Computed values

Task: estimate the rev-vdW-DF2 result for an ordered monolayer of the amine C8H19N (R-NH2 → RNH2*, R = octyl) on bare CoSi2(111), ending in a Si-Co-Si trilayer (4.1 molecules per nm², 2 per cell) (remark: this kind of calculation missed its lab check; such tilts were far too large; not every molecule is bonded to the surface).
Answer: mean tilt of the tails from the surface normal 40.5 degrees

Q: What does rev-vdW-DF2 give for an ordered monolayer of the amine C10H6F17N (R-NH2 → RNH2*, R = 1H,1H,2H,2H-perfluorodecyl) on bare tetragonal SrTiO3(001), SrO-ended (packing density 2.2 molecules/nm², 2 per supercell) (remark: this kind of calculation missed its lab check; such tilts were far too large)?
A: The mean tilt of the tails from the surface normal is 55 degrees.

Q: What does rev-vdW-DF2 give for an ordered monolayer of the amine C6H7N (R-NH2 → RNH2*, R = phenyl) on bare (10-10)-oriented ruthenium surface (packing density 4.36 molecules/nm², 2 per supercell) (remark: this kind of calculation missed its lab check; such tilts were far too large)?
A: The mean tilt of the tails from the surface normal is 29 degrees.

Q: What does rev-vdW-DF2 give for an ordered monolayer of the thiol C6H6S (R-SH → RS* + H*, R = phenyl, H* on a surface anion) on bare (10-10) surface of GaN (packing density 4.06 molecules/nm², 2 per supercell) (remark: this kind of calculation missed its lab check; such tilts were far too large)?
A: The mean tilt of the tails from the surface normal is 40 degrees.

Q: What does rev-vdW-DF2 give for an ordered monolayer of the phosphonic acid C10H6F17O3P (R-PO(OH)2 → RPO3H* + ½ H2, R = 1H,1H,2H,2H-perfluorodecyl) on bare (110) surface of RuAl (packing density 3.19 molecules/nm², 2 per supercell) (remark: this kind of calculation missed its lab check; r2SCAN+rVV10's magnetism here may be an artefact; such tilts were far too large)?
A: The mean tilt of the tails from the surface normal is 37.5 degrees.

Q: What does rev-vdW-DF2 give for an ordered monolayer of the carboxylic acid C8H8O2 (R-COOH → RCOO* + ½ H2, R = benzyl) on bare (111)-oriented aluminum surface (packing density 4.15 molecules/nm², 2 per supercell) (remark: this kind of calculation missed its lab check; such tilts were far too large)?
A: The mean tilt of the tails from the surface normal is 58 degrees.

Task: estimate the rev-vdW-DF2 result for an ordered monolayer of the thiol C18H38S (R-SH → RS* + H*, R = octadecyl, H* on a surface anion) on pristine α-Al2O3(1-102) (packing density 2.74 molecules/nm², 2 per supercell) (remark: this kind of calculation missed its lab check; such tilts were far too large).
Answer: mean tilt of the tails from the surface normal 60.5 degrees

Task: estimate the rev-vdW-DF2 result for an ordered monolayer of the amine C12H27N (R-NH2 → RNH2*, R = dodecyl) on bare (110) surface of RuO2 (packing density 3.4 molecules/nm², 2 per supercell) (remark: this kind of calculation missed its lab check; r2SCAN+rVV10's magnetism here may be an artefact; such tilts were far too large; without spin, though the layer may be magnetic).
Answer: mean tilt of the tails from the surface normal 55 degrees

Q: What does rev-vdW-DF2 give for an ordered monolayer of the alkyne C20H38 (R-C≡CH → RCC* + ½ H2, R = octadecyl) on bare Ir(111) (4.49 molecules per nm², 2 per cell) (remark: this kind of calculation missed its lab check; such tilts were far too large)?
A: The mean tilt of the tails from the surface normal is 38 degrees.

Task: estimate the rev-vdW-DF2 result for an ordered monolayer of the aminosilane C14H16F17NSi (O-H* + R-SiMe2(NMe2) → O-SiMe2R* + HNMe2, R = 1H,1H,2H,2H-perfluorodecyl) on hydroxylated (001) surface of monoclinic HfO2, with 7.6 bridging OH per square nanometre (packing density 2.53 molecules/nm², 2 per supercell) (remark: this kind of calculation missed its lab check; such tilts were far too large).
Answer: mean tilt of the tails from the surface normal 41.5 degrees